HISS predicts that a single oxygen vacancy flanked by 2 N that substitute for 2 O, near the interface of amorphous HfO2 on amorphous In2O3 (1.0 Å into the amorphous HfO2 from interface 1) (remark: one site in one model; shallow levels aren't counted; involves a charge at which two N have bonded as N2 or its anion; the defect moves or rebonds away from this site; its depth differs with its charge) has a lowest-formation-energy charge state with the Fermi level at the valence band edge of amorphous In2O3 of 6 e and a stable defect charge for the Fermi level at the bottom of the conduction band of amorphous In2O3 of 5 e.
hybrid DFT (HSE06) gives Hf on Ge's site next to P on Ge's site in alpha-quartz GeO2 (P3121) (charge 0, spin 1/2, about C1 symmetry, nucleus: O with 2 Ge at 1.73 to 1.79 Å, 1.79 Å from the atom with the most spin, the higher in isotropic coupling's size of 2 such) (remark: this charge is never the stable one) an isotropic ¹⁷O hyperfine constant A_iso of -128 MHz, an anisotropic ¹⁷O hyperfine coupling constant b (A∥ = a + 2b) of -11.4 MHz, a CQ(¹⁷O) of -7.87 MHz, an EFG asymmetry (Vxx − Vyy)/Vzz of 0.46, a Voronoi atomic spin population ρ of 0.080 electrons and a Ns↑ − Ns↓ in the atom's PAW sphere of 0.014 electrons.
hybrid DFT (HSE06) gives an Al–W defect pair (AlZr–WHf) in HfZrO4 (Pc, No. 7) (an ordered alloy, in its lowest form at each charge) (remark: the supercell may bias an open shell's anisotropy; not checked against measurements) a min eig(Pij), elastic dipole tensor, q = -1, EF − E_VBM = 0 (positive for expansion) of -12.3 eV, a median eigenvalue of Pij for q = -1 and EF = Ev (positive = lattice expansion) of -9.4 eV and a maximum principal elastic dipole, charge -1, EF − E_VBM = 0 (positive for expansion) of 1.4 eV.
RPBE on r²SCAN+rVV10 geometries predicts that a wurtzite-type Zn0.67Mg0.33O(0001) capacitor with Al-terminated CoAl(001) electrodes at zero bias (8 cation planes thick, ordered alloy with zigzag chains of the rarer cation, CsCl-type CoAl strained to fit the film, single domain) (remark: the same calculation in r2SCAN+rVV10 missed its lab check; an interface reacted; sensitive to the k-mesh; carriers spilled into the film in r2SCAN+rVV10, so barriers and fields reflect a pinned band edge, not the interface; includes any change in the interface's bonding) has a switching-induced shift of the electron injection barrier (P away from minus toward the electrode) of 0.21 eV.
DFT (r2SCAN) gives a vacancy of As next to interstitial H in zinc-blende AlAs (F-43m) (charge -1, Cs symmetry) a shortest H–Al bond length at the defect (64-site supercell, single k-point) of 1.639 Å and a total spin magnetic moment of 1 μ_B.
r²SCAN+rVV10 gives monoclinic (P21/c) Hf0.5Zr0.5O2 with Ga on 6.25% of the cation sites and P on 6.25% of the cation sites (stress-free, one quasi-random Hf14Zr14Ga2P2O64 cell) a mean Bader net atomic charge on gallium of 2.02 e, a mean Bader net atomic charge on hafnium of 2.73 e, a mean Bader net atomic charge on zirconium of 2.68 e, a mean Bader net atomic charge on phosphorus of 3.87 e and a mean Bader net atomic charge on oxygen of -1.37 e.
DFT (r2SCAN) gives an In atom inserted into amorphous Ti47N33O20 (relaxed from the largest voids, mean over sites) (remark: not checked against measurements; a learned potential made the glass; the glass settled further at some sites) a solution energy relative to bulk In of 1.52 eV.
rev-vdW-DF2//r²SCAN+rVV10 predicts that the reaction O(surface) + 2 HF(g) → 2 F(surface) + H2O(g) on fluorinated anatase TiO2(001) with 4.7 terminal F/nm², after 2:1 F-for-O substitution at 4.7 O/nm² (1.28 nm² cell) (remark: not checked against measurements; a rebuilt layer, which a real surface needn't reach) has a mean reaction energy between zero coverage and this coverage of -1.25 eV and an average reaction energy from 3.1 per nm² to this coverage of -1.25 eV.
DFT (LDA) predicts that wurtzite Zn0.67Mg0.33O:Sn with 4.17% cation-site substitution and 4.17% of cation sites vacant for charge compensation (stress-free, one quasi-random Zn28Mg16Sn2O48 cell, lowest unconstrained path found for polarization reversal in 48 formula units) (remark: not checked against measurements) has an energy barrier for polarization reversal of 15.6 meV per formula unit.
HSE06 + transition-state theory with r²SCAN prefactors gives a-In-Zn-O (In:Zn = 2:1) containing an H_i defect (168-atom sample no. 4) (remark: a learned potential made the glass; the activation energy is too high, to judge by measurements) an Arrhenius activation energy of the defect diffusivity (q = +1, 100–400 °C) of 1.13 eV and a log10 of the frequency factor D0 for diffusion in cm²/s, charge +1, 100–400 °C of -2.2.
r²SCAN-D4//ωB97X-D3(BJ) (ωB97X-V for some structures) gives the insertion reaction RuOF4 + SiF2 → RuO(SiF3)F3 in the gas phase (remark: the same calculation in ωB97M-V missed its lab check on activation energies) an enthalpy of the singlet transition state relative to the separated reactants at 298 K of -15.2 kJ/mol.
DFT (r2SCAN) gives interstitial Al in wurtzite AlN (P63mc) (net spin 1 μB at charge 0 and 0 μB at charge -1, in a metastable form at charge 0) (remark: such energies were too low in their lab check) a vertical optical ionization energy, electron to the conduction band, initial charge state -1 of 1.43 eV and a vertical PL energy, valence band hole captured by the defect at q = -1 of 3.47 eV.
HSE06 (relaxed in HSE06) gives the V_O+H complex in a-InScO with In:Sc = 5:1 (mean over sites) (remark: a learned potential made the glass; not checked against measurements; the RPA puts such levels lower in energy; some of its traps are shallow in r2SCAN, and may ionise in a larger cell; leaves out sites that trap nothing; at some sites another trap is over 1 eV lower) an Ec − ε(+/−) of -0.79 eV and a (+1/-1) charge transition level below the conduction band minimum, after any downhill hop in each charge state of -0.92 eV.
rev-vdW-DF2 gives the reaction MoH2Cp2* → MoH2(cyclo[CCHCHCHCH])(Cp)* + H* on Mo(110) precovered with 4.6 H per nm² (1.75 nm² cell) a ZPE difference between transition state and initial state of -0.17 eV.
HISS gives Al-site Zn (ZnAl) in corundum (Al2O3) (net spin 2 μB at charge +1 and 1 μB at charge 0) (remark: such values missed their lab check) an E(q = +1, Req of q = 0) − E(q = +1, Req of q = +1) of 1.11 eV and an E(q = 0, Req of q = +1) − E(q = 0, Req of q = 0) of 1.57 eV.
DFT (r2SCAN) predicts that an O atom (bonded to 1 Ga and 2 Zn; 3.77 Å from the defect) at an O vacancy holding one H (charge -1; as H on metal; the missing O was bonded to 1 Ga and 3 Zn; nearest metals Ga at 1.6 Å, Zn at 1.8 Å, Zn at 2.1 Å, Zn at 2.7 Å and Ga at 3.2 Å) in amorphous Ga-Zn oxide (Ga:Zn = 1:5) (remark: such values missed their lab check; a learned potential made the glass; metals trap two of the electrons, and in HSE06 such forms are almost never as stable as charge +1) has a ¹⁷O quadrupole coupling constant (C_Q) of 4.78 MHz and an electric-field-gradient (EFG) asymmetry η of 0.40.
G0W0@ωB97X-D3(BJ)//ωB97X-D3(BJ) predicts that gaseous AsOI2 (name: diiodooxoarsenic) (remark: not checked against measurements) has a binding energy of the occupied level numbered 1 from the HOMO, degenerate sets counted once of 9.5 eV, a binding energy of the occupied level numbered 2 from the HOMO, degenerate sets counted once of 10.1 eV, a binding energy of the occupied level numbered 3 from the HOMO, degenerate sets counted once of 10.3 eV, a binding energy of the occupied level numbered 4 from the HOMO, degenerate sets counted once of 10.3 eV, a binding energy of the occupied level numbered 5 from the HOMO, degenerate sets counted once of 10.7 eV and a binding energy of the occupied level numbered 6 from the HOMO, degenerate sets counted once of 10.7 eV.
rev-vdW-DF2 gives Si2Cl6 on the Si-terminated (112) surface of tetragonal MoSi2 bearing 1.8 C6H6 species per nm² (1.65 nm² cell) a total net Bader charge summed over the adsorbate atoms of -0.04 e, an adsorption-induced work function change of -0.06 eV and a highest harmonic vibrational frequency of the adsorbate of 595 cm⁻¹.
G0W0@ωB97X-D3(BJ)//ωB97X-D3(BJ) predicts that gaseous AlCl3(thf) (name: trichloro(tetrahydrofuran)aluminium) has a binding energy of the occupied level numbered 1 from the HOMO, degenerate sets counted once of 11.0 eV.
DFT (r2SCAN) gives the 36 Ga atoms in amorphous In-Ga-Zn-O (In:Ga:Zn = 1:2:1) (defect-free, quenched sample 5) (remark: not checked against measurements; a learned potential made the glass) an initial-state Ga 1s XPS shift (std. dev. over atoms) of 0.29 eV, a most negative deviation of the initial-state gallium 1s binding energy from its mean of -0.55 eV and a highest Ga 1s binding energy shift from the atoms' average in the initial-state approximation of 0.80 eV.
r²SCAN+rVV10//rev-vdW-DF2 gives Ru(EtCp)2 adsorbed on Al-terminated RuAl(100) precovered with 6.2 CH3 per nm² (1.61 nm² cell) (remark: the same calculation in rev-vdW-DF2 missed its lab check on clean surfaces) an adsorption energy E_ads (negative = bound) of -0.97 eV.
hybrid DFT (HSE06) predicts that Al-site Pd (PdAl) in Al2SbAs (P-4m2, No. 115) (an ordered alloy) has a q_max (stable charge states) of 1 e.
transition-state theory on r²SCAN+rVV10 gives the reaction Si-O + CH3OH → Si-OCH3 + H-O of one molecule with one Si-O bond in Si42C10O64 model of amorphous silicon oxycarbide containing 9 at.% carbon and no hydrogen (at one 1.67 Å bond picked for a low transition state, with the attacked Si bonded to 4 O, and the leaving O to 2 Si at an angle of 133° to the bond) (remark: not checked against measurements; the glass is a bond-switching model; other bonds change too; includes the molecule's move from another atom, where it may react more easily; no tunnelling or back reaction) a log10 prefactor (s⁻¹, incl. ZPE term, 25 °C) of 14.5, a log₁₀ of the elementary-step rate constant in s⁻¹ once the molecule has reached the bond, at 400 °C of 9.7, a log10 prefactor (s⁻¹, incl. ZPE term, 400 °C) of 13.6, a log₁₀ of the elementary-step rate constant in s⁻¹ once the molecule has reached the bond, at 900 °C of 11.1 and a log10 prefactor (s⁻¹, incl. ZPE term, 900 °C) of 13.3.
r²SCAN+rVV10 predicts that the etch step (*Ge)(*GeH)2Ge• + HCl(g) → (*Ge)(*GeH)2GeCl + H(g) (the dangling bond taking Cl from HCl) on Ge(110), with one H on each top Ge atom (1.36 nm² cell) has a new germanium–chlorine bond length in the product of 2.21 Å.
r²SCAN-D4//ωB97X-D3(BJ) gives a gas-phase ligand-exchange intermediate (reactants Hf(CH3O)4 + SiH2Cl2, products Hf(CH3O)3Cl + SiH2ClOCH3) (singlet, with both the old and the new bonds) (remark: not checked against measurements) a H_rel (298 K, separated reactants as zero) of -35.4 kJ/mol.
DFT (PBEsol) gives the band of the twist of NH2 bonded to two Ru (one mode per cell) at the reacting site before the step NH2* → NH* + H* (earlier: NH2 is adsorbed alone) on clean Ru(0001) surface (1.0 nm² cell) (remark: not checked against measurements) an IR intensity per cell with the field normal to the surface of 0.0 km/mol.
DFT (r2SCAN) predicts that In-site Cr (CrIn) in InAl3P4 (P-43m, No. 215) (an ordered alloy) has a μ_Cr in the PAW sphere at defect charge state q = -1 of 3.18 μ_B and a μ_Cr in the PAW sphere at defect charge state q = -2 of 3.47 μ_B.
r²SCAN+rVV10 gives the band of the Hf-Cl stretch of Cl bonded to Hf (2 modes per cell) at the reacting site after the step O-HfCl3* + tBuOH → O-HfCl2(OtBu)* + HCl (earlier: HfCl4 binds at O-H and loses Cl as HCl) on alpha-cristobalite SiO2 (101) surface carrying 4.9 × 10¹⁴ single silanols/cm² (1.6 nm² cell) (remark: the product may have lower forms; less sure, as it couples to atoms that were held) a participation of the named motion in the band of 52 %.
hybrid DFT (HSE06) gives Zn-site Ge (GeZn) in zinc-blende ZnS (F-43m, No. 216) (net spin 1 μB at charge +1 and 0 μB at charge 0) (remark: such values missed their lab check) an emission linewidth at 0 K for electron capture by the +1 charge state of 0.35 eV and a photoluminescence linewidth at 0 K for recombination of a valence-band hole with the defect in charge state 0 of 0.30 eV.
a mean-field microkinetic model on optB88-vdW//rev-vdW-DF2 (worse than guessing on published processes) gives thermal ALD of ScSi on Sc/Si-terminated ScSi(010) (axes c < a < b) from Sc(N(CH3)2)3, then Si3H8 (doses: 10 Pa for 2 s then 100 Pa for 10 s, with 5 s purges) (remark: this model missed its lab check; the model has no silicide that is richer in Si; growth from the precursor alone may be false; the model has no sink for the precursor's carbon, so any that stays limits growth; saturation is unsure, as dense layers rebuild the surface; no growth of ScSi, with solid C favoured; that may be false, as this functional puts deposition too far uphill; not yet steady) a net growth per cycle (GPC) of Sc at 400 °C of 0.0069 atoms/nm².
RPBE predicts that a C–vacancy defect pair (C_i–V_Al) in Al3Zr (Pm-3m, No. 221) (remark: not checked against measurements) has an E_f − E_f,min for C sites, Al-rich limit bounded by zero native defect formation energy of 0.59 eV, an E_f − E_f,min for C sites, Zr-rich limit bounded by zero native defect formation energy of 0.22 eV and a formation energy relative to the most stable C site, at the midpoint of the chemical potential range of 0.40 eV.
LAK on r²SCAN geometries gives an O atom (bonded to 1 Ga and 2 Zn; 2.94 Å from the defect) at interstitial H (charge +1; as a hydroxyl; nearest metals Zn at 2.4 Å, Zn at 2.4 Å, Zn at 2.5 Å, Ga at 2.6 Å and Zn at 2.6 Å) in amorphous In-Ga-Zn-O (In:Ga:Zn = 1:3:6) (remark: such values missed their lab check; a learned potential made the glass; the sign means little, as η is near 1) a ¹⁷O quadrupole coupling constant (C_Q) of 4.38 MHz.